Within HISS, Pt2S2Te4Zr in P3m1 (+0.75% (0001) biaxial strain) is found to have a mean density of states in a window of roughly ±0.2 eV centred on EF of 0.195 states/eV per atom.
ordered Al0.25Ga0.75P0.5Sb0.5 in C2 was studied in DFT-HSE06, where its mass density equals 4.624 g cm⁻³, its nearest-neighbor distance averaged over all atoms equals 2.450 angstrom, its a-axis length equals 12.90 angstrom, its length of lattice vector b equals 5.810 angstrom, its cell length c equals 5.809 angstrom and its β angle of the conventional unit cell equals 116.7 deg.
Cd2HgS2Se in R3m was studied in r2SCAN+D3(BJ)-ATM, where its mean atomic volume equals 26.4 Å³ per atom.
Within RPA@r2SCAN, B4Nb3 in Immm is found to have a formation energy of -0.82 eV per atom.
Within RPA@r2SCAN, AgO2Pb in P4/mmm (remark: doubtful: it includes the strain energy of another functional's geometry) is found to have a formation energy of -0.53 eV per atom.
Within r2SCANh, AgMgP in P4/nmm is found to have a calculated band gap of 0.44 eV.
Sr4H5F3 in P-43m was studied in DFT-r2SCAN, where its CBM effective mass equals 1.07 mₑ.
ordered Mg0.5Hg0.5S in Pmc2_1 was studied in DFT-PBEsol, where its B0 equals 58 GPa.
MgPtSc in Cmcm (-4.5% (001) biaxial strain) was studied in PET-OMat-S (machine-learned potential) (remark: without LO-TO splitting), where its ω_max(Γ) equals 337 cm^-1.
Mo5Ti3 in Im-3m was studied in DFT-r2SCAN, where its resistivity ρ at 300 K equals 23.7 μΩ-cm.
Be3CdSe2Te2 in R3m was studied in DFT-r2SCAN, where its mean atomic volume equals 22.7 Å³ per atom.
CoNZn3 in P4/mmm was studied in DFT-PBEsol, where its mean density of states in a window of roughly ±0.4 eV centred on EF equals 0.429 states/eV per atom, its DOS spin polarization near EF equals -7.80 %, its maximum phonon frequency at Γ (simulation cell) equals 786.4 cm^-1 and its maximum local spin moment equals 0.554 μ_B.
Within DFT-r2SCAN, Al2MnV in F-43m (under uniaxial strain of -1% in the [110] direction) (remark: without LO-TO splitting) is found to have an ω_max(Γ) of 435 cm^-1.
Within r2SCAN+rVV10, zinc diphosphide (ZnP2) in P-3m1 is found to have a formation energy of 0.11 eV per atom. As measured, ZnP2 (tetragonal, P41212) has a formation enthalpy of -101.7 kJ/mol (298 K).
Within TM, C2In2VZr3 in P3m1 is found to have a mean density of states in a window of roughly ±0.2 eV centred on EF of 0.410 states/eV per atom.
AuBaTe3Y in P2_1/m was studied in DFT-PBEsol, where its mass density equals 7.039 g cm⁻³, its nearest-neighbor distance averaged over all atoms equals 2.979 angstrom, its a-axis length equals 8.964 angstrom, its length of lattice vector b equals 4.410 angstrom, its β angle of the conventional unit cell equals 105.3 deg and its Y-site bond length averaged over the 6 nearest neighbours equals 3.052 angstrom.